Calculated properties

Within PBE+D3(BJ), Se substituting for Te (site 3 of 4) in MoTe2 (space group P21/m) (1 in 16) is found to have a substitution energy of -0.52 eV.

Within DFT-PBEsol, a (100) slab of nadorite (PbSbO2Cl) (film 8.5 angstroms in thickness) (remark: doubtful: it includes the strain energy of another functional's geometry) is found to have a surface energy of 0.72 J/m².

Within DFT-PBEsol, Pb4S2SeTe (space group R3m) is found to have a calculated widest gap near the Fermi level of 0.463 eV and a calculated gap between filled and empty levels of 0.463 eV.

An indium-on-cadmium substitution (InCd) in CdZnSe2 (space group R3m) (substitution level 1/7) was studied in DFT-r2SCAN (remark: doubtful: it includes the strain energy of another functional's geometry), where its substitution energy equals 1.12 eV.

Within r2SCAN+rVV10, a chlorine-on-oxygen substitution (ClO) (next to 2 Ta and 1 W) in WTaO4 (space group P-42_1m) (substitution level 1/16) is found to have a density of states within about 0.4 eV of the Fermi level of 0.315 states/eV per atom.

Y substituting for Hf (site 1 of 2) in Hf2Si3C5 (space group P3m1) (1 in 8) was studied in DFT-r2SCAN, where its lattice constant a equals 3.269 Å, its lattice constant c equals 13.67 Å, its mean distance from the doped site to its 4 nearest neighbours equals 2.252 Å and its change in volume per atom equals 1.056 %.

Within DFT-HSE06, Ca substituting for Sr (10-fold site) in Sr4As2O (space group I4/mmm) (1 in 20) is found to have a calculated widest gap near the Fermi level of 1.907 eV and a calculated gap between filled and empty levels of 1.907 eV.

A neutral Ga vacancy (site 2 of 3) in ScGa3O6 (space group Cm) (30-atom cell, from the pure elements) was studied in MACE-MPA-0 (machine-learned potential), where its formation energy equals 8.09 eV.

Within DFT-r2SCAN, a CrCS(100) slab (space group Pmn2_1) (film 4.3 angstroms in thickness) (remark: doubtful: the cell's symmetry or starting geometry may have kept it from a lower structure) is found to have an electron affinity of 4.22 eV.

Within DFT-PBE, a free-standing 2D crystal of HfSSe (space group Cm) (number of layers: 1) is found to have a hole mass (harmonic mean over directions) of 0.196 m_e.

Ge substituting for Al (8-fold site) in TiCo2Al2 (space group I4mm) (10% Ge) was studied in DFT-PBEsol, where its density of states within about 0.4 eV of the Fermi level equals 0.789 states/eV per atom.

BaSr2Sn3O9 (space group P-3m1) was studied in DFT-PBE (remark: doubtful: the cell and its end members may not have kept one structure), where its energy of mixing from BaSnO3 and SrSnO3 in the Pm-3m structure equals 1.069 meV/atom.

an alpha-Bi(11-20) slab (film 6.9 angstroms in thickness) was studied in MACE-MPA-0 (machine-learned potential), where its surface energy equals 0.37 J/m². Experimentally, Bi (phase not stated) has a mean surface energy of 0.55 J/m² (523 K, approximate value).

Sc4AlInN6 (space group C2/m) was studied in DFT-PBEsol, where its calculated band gap equals 0.86 eV.

a hexagonal Lu2O3(0001) slab (film 5.8 angstroms in thickness) was studied in DFT-PBE, where its ionization potential equals 6.62 eV.

a TaNbCN(11-20) slab (space group R3m) (film 7.9 angstroms in thickness) was studied in PET-OMat-S (machine-learned potential), where its surface energy equals 2.51 J/m².